Ce2N2Cl5 [Cmmm, no. 65], under 4 GPa by DFT-r2SCAN => distance from cerium to the furthest atom in its first coordination sphere 1.982 angstrom, volume change -10.55 %